[r2SCAN meta-GGA] AuGaO2 in R-3m: bulk modulus = 179 GPa
[r2SCAN meta-GGA] X1-La2SiO5, (10-1) surface plane: surface energy = 0.77 J/m²
[r2SCAN+rVV10] NaSbSe2 in P21/c, (100) surface plane: surface energy = 0.37 J/m²
[DFT (PBEsol)] V6CN in P-1: bulk modulus = 237 GPa